Calculations on Ge2Zn3O5 [#8] with BEEF-vdW yield a CBM effective mass of 0.75 mₑ.

With r2SCAN, we obtain for CsCdP [P-6m2] a CBM effective mass of 0.08 mₑ.

With HSE06, we obtain for Be2Si2Bi3Sb [C2] a CBM effective mass of 0.16 mₑ.

Calculations on In2SrCl2Br2 [#12] with rVV10 yield a CBM effective mass of 0.55 mₑ.

Calculations on As2SiO5 [#36] with PBEsol yield a CBM effective mass of 0.82 mₑ.

With r2SCAN, we obtain for RaAs2O6 [#162] a CBM effective mass of 0.41 mₑ.

Calculations on Be2SnGeAs4 [#82] with GLLB-SC (remark: doubtful) yield a CBM effective mass of 0.33 mₑ.

With mBJ, we obtain for KN3 [R-3m] a CBM effective mass of 1.87 mₑ.

Calculations on BaMgPH [#156] with PBEsol yield a CBM effective mass of 0.30 mₑ.

With PBEsol, we obtain for Be2Cd3S3Se2 [#160] a CBM effective mass of 0.14 mₑ.

Calculations on Sn2PbSiO8 [#12] with r2SCAN yield a CBM effective mass of 0.22 mₑ.

With PBEsol, we obtain for ZrRuAl2 [#216] (remark: doubtful) a CBM effective mass of 0.29 mₑ.

Calculations on Ca2AuN [#166] with r2SCAN yield a CBM effective mass of 0.17 mₑ.

With HSE06, we obtain for Hg2Mg3S2Te3 [#44] a CBM effective mass of 0.14 mₑ.

Calculations on Ca2MgSe3 [P-3m1] with SCAN yield a CBM effective mass of 0.43 mₑ.

With PBEsol, we obtain for Ca2CdZnTe4 [I-4] a CBM effective mass of 0.23 mₑ.